Simulation summary

harmonic transition-state theory on RPBE//rev-vdW-DF2 predicts that the decomposition of SiF3CH3* into SiF2CH3* and F* over Ni/Si-terminated NiSi(010) (lattice constants ordered b < a < c) (remark: the reactant is unbound in this method, so this means little) has a log10(k_f/s⁻¹) at 200 °C of 0.0, a log10(k_f/s⁻¹) at 300 °C of 2.0 and a log10(k_f/s⁻¹) at 400 °C of 3.5.
r2SCAN+rVV10 predicts that EtSH adsorbed on bare α-Al2O3(1-102) (undissociated, 0.82 molecules/nm²) (remark: at best metastable, as a reacted form is lower in r2SCAN+rVV10) has a Q_Bader(adsorbate), net of -0.04 e and a ΔE_vac on adsorption of -0.60 eV.
DD-PBE0 on HSE06 geometries predicts that H_i-Si_Ga in cubic GaAs (charge +1, spin 1/2, about C3v symmetry, nucleus: Ga with 4 As at 2.43 to 2.45 Å, 2.43 Å from the atom with the most spin, mean of 3 alike) (remark: this charge is never the stable one) has a net unpaired spin inside the atomic Voronoi polyhedron of 0.005 electrons.
r2SCAN with semicore states gives an In atom (bonded to 6 O at 2.10 to 2.32 Å) in amorphous In-Ga-Zn-O (In:Ga:Zn = 1:2:1) (pristine, quenched model 5) (remark: such values missed their lab check, which had only other elements; a learned potential made the glass) a ¹¹⁵In nuclear quadrupole coupling constant (C_Q) of 259 MHz.
DD-PBE0 on HSE06 geometries predicts that Ti_Hf-C_O in polar orthorhombic HfO2 (Pca21) (charge -1, spin 1/2, on the O site with 3 Hf at a mean 2.10 Å, about C1 symmetry, nucleus: O with 3 Hf at 2.04 to 2.13 Å, 2.92 Å from the atom with the most spin) (remark: this charge is never the stable one; the electron may be partly the host's own) has an isotropic hyperfine parameter a for ¹⁷O of -8.11 MHz, a uniaxial hyperfine constant b of the oxygen-17 nucleus (A∥ = a + 2b) of -2.53 MHz, a C_Q(¹⁷O) of 1.80 MHz and a net unpaired spin inside the atomic Voronoi polyhedron of 0.016 electrons.
harmonic transition-state theory on RPBE//rev-vdW-DF2 gives the reaction H2O* → OH* + H* on Si-terminated PtSi(011) (axes b < a < c) precovered with 7.6 O per nm² (supercell area of 1.58 nm²) (remark: the layer has a lower arrangement that the search missed; the surface itself rearranges; counts from the reactant's rearranged layer; may include a further rebuilding of the surface; any barrier to entering the layer is left out; may be too fast, as any rise to the separated fragments isn't counted) a log10 of the probability of reaction per impinging gas molecule at 300 °C, provided the layer does not block it of -5.2.
r2SCAN+rVV10 predicts that HCl-modified GaN(0001) (3.8 HCl adsorbed per nm², top Ga initially 75% NH2-capped and 25% NH3-capped) (1.05 nm² supercell) (remark: a rebuilt layer, which a real surface needn't reach; from a provisional projection; the polar slab has an unscreened field) has a ⟨ICOHP⟩ of intact N–Ga back bonds, before modification, surface N sites taking up 1 added H of -5.76 eV and a mean ICOHP of the intact N–Ga back bonds after modification, for surface N bonded to 1 added H of -5.62 eV.
PBEsol on rescaled r2SCAN geometries predicts that a free-standing [10-10] nanowire (d = 0.45 nm) of TaSi2 (P6222) (9 atoms per unit cell, composition Ta3Si6) (remark: this method missed its lab check on elements' work functions; partly reconstructed from the ideal cut) has a Φ of 4.48 eV.
rev-vdW-DF2 gives the band of the bend of OH bonded to Si (mixed with the Si-O stretch of OH bonded to Si; one mode per cell) at the reacting site after the step O-H* + (O)2Hf(NEtMe)2* → (O)3Hf(NEtMe)* + HNEtMe (earlier: Hf(NEtMe)4 binds at O-H and loses NEtMe as HNEtMe, then the grafted group loses NEtMe as HNEtMe to another O-H) on a-SiO2 (4.1 OH/nm²) (1.5 nm² surface cell) (remark: not checked against measurements; one small patch, and a learned potential made the glass; the product may have lower forms) an IR intensity per cell with the field normal to the surface of 30 km/mol.
binary-encounter-Bethe (BEB) theory on Hartree-Fock orbitals with an ωB97M-V threshold predicts that gaseous W(CO)4(NMe3) (name: tetracarbonyl(trimethylamine)tungsten) (remark: not checked against measurements) has a Maxwell-averaged electron ionisation rate coefficient ⟨σv⟩ at T_e = 2 eV of 1.6e-15 m³/s, a Maxwell-averaged electron ionisation rate coefficient ⟨σv⟩ at T_e = 3 eV of 8.1e-15 m³/s, a Maxwell-averaged electron ionisation rate coefficient ⟨σv⟩ at T_e = 5 eV of 3.8e-14 m³/s and a Maxwell-averaged electron ionisation rate coefficient ⟨σv⟩ at T_e = 10 eV of 1.8e-13 m³/s.
r2SCAN+rVV10 predicts that the band of the symmetric C-H stretch of CH2 bonded to O and Ru (one mode per cell) at the reacting site after the step OMe* → H2C=O* + H* (earlier: OMe is adsorbed alone) on pristine Ru(0001) slab (1.0 nm² surface cell) (remark: such values missed their lab check in r2SCAN+rVV10; the product may have lower forms) has a harmonic vibrational wavenumber ν̃ of 2961 cm^-1, an anharmonic frequency (Morse estimate) of 2822 cm^-1 and a harmonic frequency of the deuterated isotopologue (D replacing H) of 2139 cm^-1.
ωB97M-V/C-PCM//B3LYP-D4 predicts that the cleavage of the Ge–Ge bond in the Ge cluster model Ge(GeH3)(OH)2-GeH3 by aqueous OH⁻ (A-type (associative) path, +1 explicit H2O, 1 M etchant) (remark: this method missed its lab check; with so few waters the separated reactants lie too high, so the etchant seems too reactive) has a free energy of the product complex with respect to the isolated reactants at 25 °C of -19.1 kJ/mol.
PW6B95-D3(BJ)//ωB97X-D3(BJ) gives the protonolysis reaction Sn(CH3O)(CH3)3(g) + CH3OH(g) → Sn(CH3O)2(CH3)2(g) + CH4(g) (remark: the same calculation in ωB97M-V missed its lab check on activation energies) a ΔH‡(298 K) relative to separated reactants on the singlet surface of 110.2 kJ/mol.
r2SCAN predicts that a Zn atom (bonded to 4 O; to 3 O without the defect; 2.41 Å from the defect) at interstitial H (charge -1; as a hydroxyl; nearest metals Zn at 2.4 Å, Zn at 2.4 Å, Zn at 2.7 Å, Zn at 2.8 Å and Zn at 2.9 Å) in amorphous In-Zn-O with In:Zn = 1:3 (remark: such values missed their lab check; a learned potential made the glass; it may ionize in a larger cell; metals trap two of the electrons, and in HSE06 such forms are almost never as stable as charge +1; includes a lasting rearrangement of the glass) has a ⁶⁷Zn quadrupolar coupling constant C_Q of 28.5 MHz and an asymmetry parameter η of the electric field gradient tensor of 0.40.
r2SCAN gives an O atom (bonded to 2 In and 1 Ga; 3.02 Å from the defect) at interstitial H (charge +1; as a hydroxyl; nearest metals Ga at 2.6 Å, In at 2.7 Å, In at 2.8 Å, In at 2.8 Å and Ga at 3.1 Å) in amorphous In-Ga-O with In:Ga = 2:1 (remark: such values missed their lab check; a learned potential made the glass) a ¹⁷O quadrupolar coupling constant C_Q of 3.09 MHz and an asymmetry parameter η of the electric field gradient tensor of 0.35.
LAK on r2SCAN geometries gives an O atom (bonded to 1 Ga and 2 Zn; 3.18 Å from the defect) at an O vacancy holding one H (charge -1; as H on metal; the missing O was bonded to 5 Zn; nearest metals Zn at 2.0 Å, Zn at 2.0 Å, Zn at 2.2 Å, Zn at 2.4 Å and Zn at 2.5 Å) in amorphous Ga-Zn-O with Ga:Zn = 1:5 (remark: such values missed their lab check; a learned potential made the glass; it may ionize in a larger cell; metals trap two of the electrons, and in HSE06 such forms are almost never as stable as charge +1) a ¹⁷O quadrupolar coupling constant C_Q of 4.05 MHz.
ωB97X-D3(BJ) predicts that the protonolysis reaction AlF3(g) + CH3OH(g) → Al(CH3O)F2(g) + HF(g) has a Δ_rS(298 K, 1 bar) of -1.4 J/(mol K).
HSE06 gives interstitial Zr inside the layer in free-standing monolayer ZrNCl (β) (remark: a further charge may be stable; a charge is only barely stable) a thermodynamically stable charge state with the Fermi level at mid-gap of 2 e, a largest stable q (signed) of 2 e and a most negative stable charge state of 0.00 e.
transition-state theory with Eckart tunneling on r2SCAN-D4//ωB97X-D3(BJ) gives gas-phase ligand exchange between Pt(CH2CHCH2)2 and BH3 to form PtH(CH2CHCH2) and BH2CH2CHCH2 (remark: not checked against measurements) a log10 of the bimolecular rate constant in cm³/(molecule·s) at 100 °C (high-pressure limit) of -18.1, a log10 of the bimolecular rate constant in cm³/(molecule·s) at 200 °C (high-pressure limit) of -15.6, a log10 of the bimolecular rate constant in cm³/(molecule·s) at 300 °C (high-pressure limit) of -14.0 and a log10 of the bimolecular rate constant in cm³/(molecule·s) at 400 °C (high-pressure limit) of -13.3.
HSE06 predicts that Sn on In's site next to W on In's site in InGaZnO4 (P2/m) (with its cations ordered, on the In site with 6 O neighbours at a mean 2.19 Å and the In site with 6 O neighbours at a mean 2.19 Å, net spin 1 μB at charge +3 and 2 μB at charge +2, in a metastable form at charge +3) (remark: the pair isn't bound at some charges; such values missed their lab check) has a free-to-bound emission linewidth at 0 K (hole capture in charge state +2) of 0.47 eV.
RPBE on r2SCAN geometries predicts that Au diffusion via vacancies in Os (P63/mmc) (replacing osmium, with an osmium-site vacancy as its partner) (remark: the same calculation in r2SCAN missed its lab check on differences between solutes) has a Q with thermal equilibrium vacancies of 5.45 eV and an extrinsic diffusion activation energy (fixed vacancy concentration) of 2.38 eV.
PBEsol predicts that Ti2AlN (P63/mmc) (MAX-phase structure, in tension along [10-10], other stresses relaxed) has a true stress at 1% tensile strain of 2.88 GPa, a true stress at 2.5% tensile strain of 6.85 GPa, a true stress at 5% tensile strain of 12.4 GPa, a true stress at 7.5% tensile strain of 16.7 GPa, a true stress at 10% tensile strain of 20.1 GPa and a true stress at 12.5% tensile strain of 22.7 GPa.
BEEF-vdW on rev-vdW-DF2 geometries predicts that an ordered monolayer of the thiol C18H38S (R-SH → RS* + ½ H2, R = octadecyl) on uncoated RuAl(110) substrate (coverage 5.32 molecules nm⁻², 2 per surface cell) (remark: this kind of calculation missed its lab check; r2SCAN+rVV10's magnetism here may be an artefact; such changes were mostly too negative) has a work function change upon coating of -1.33 eV.
r2SCAN+rVV10 predicts that the reaction GeCl3* + H* → GeCl2* + HCl(g) (elimination from an adsorbed fragment; the group's Cl leaves with the other site's H) at two bonded surface atoms (Si-GeCl3 and Si-H) on Si(110) slab with the remaining surface sites capped by H atoms (cell area 1.25 nm²) has a zero-point energy correction to ΔE, products separated of -0.07 eV.
r2SCAN gives an O atom (bonded to 1 In and 3 Zn; 3.82 Å from the defect) at an O vacancy (charge +2; the missing O was bonded to 2 In and 2 Zn; nearest metals Zn at 2.2 Å, Zn at 2.7 Å, In at 2.8 Å, In at 3.0 Å and Zn at 3.1 Å) in amorphous In-Zn-O with In:Zn = 1:2 (remark: such values missed their lab check; a learned potential made the glass) a ¹⁷O quadrupolar coupling constant C_Q of -1.30 MHz and an asymmetry parameter η of the electric field gradient tensor of 0.17.
ωB97M-V//ωB97X-D3(BJ) gives the gas-phase reaction Mo(MeCp)(CO)(NO) + Si(NH2)(OSiH3)3 → MoH(NHSi(OSiH3)3)(MeCp)(CO)(NO) (second reactant: a molecular model of an amino group on oxide; surface modeled: silicon oxynitride) an Eckart tunneling correction factor for the highest transition state at 100 °C of 1, an Eckart tunneling correction factor for the highest transition state at 200 °C of 1, an Eckart tunneling correction factor for the highest transition state at 300 °C of 1 and an Eckart tunneling correction factor for the highest transition state at 400 °C of 1.
RPBE//rev-vdW-DF2 gives SiF3I(ads) → SiF3(ads) + I(ads) on Si-terminated Mo5Si3(110) a transition-state energy referenced to the vapour-phase reactant of 0.75 eV.
r2SCAN+rVV10 predicts that the removal of one surface atom as TiF4(g) on F-substituted anatase TiO2(001), with 5.5 O/nm² of the initially bare surface replaced by 2 F per O (1.28 nm² supercell) (remark: not checked against measurements; an upper bound; the starting surface has a lower form) has a lowest removal energy found among the sites, with any ligands supplied by the surface of 3.89 eV.
rev-vdW-DF2//r2SCAN+rVV10 predicts that RuO4/Ge(100)-(2×1)-H (one H bonded to each dimer atom) (undissociated, 0.78 molecules/nm²) (remark: not checked against measurements; the gap nearly closes, so it's sensitive to the cell and method; at best metastable, as a reacted form is lower in r2SCAN+rVV10) has an adsorption energy (negative if bound) of -0.48 eV.
r2SCAN on r2SCAN+rVV10 geometries gives a free-standing (010) film of 4 cation layers cut from polar orthorhombic (Pca21) ZrO2 (polar axis c, with 2 H2O taken up on each face per 27 Å² cell) (remark: the same calculation in r2SCAN+rVV10 missed its lab check; the bare film is only metastable; it may have no barrier to the lower form; only metastable) a ΔE per adsorbed H2O with respect to the clean film (negative when adsorption is favored) of -1.681 eV.
rev-vdW-DF2 predicts that the step TiBr4* + SiCl3* → TiBr3* + SiBrCl3* on the Si/Ti-terminated (131) facet of C54-TiSi2 (axes a < b < c) (remark: further bonds break past the saddle) has a r(Br···Si) of the newly forming bond in the transition structure of 2.66 Å, an abs(ν_imag) at the TS, rigid slab of 51 cm^-1, a Bader charge on the adsorbate in the transition state (net) of -1.44 e and a zero-point vibrational energy correction to the forward reaction barrier of -0.01 eV.
rev-vdW-DF2 gives the reaction AlH2(N(CH3)3)* → AlH2* + N(CH3)3* on Al-terminated Ni2Al3(10-11) (remark: this method missed its lab check; only an estimate, as no saddle converged) a transition-state energy relative to the adsorbed reactant of 0.73 eV.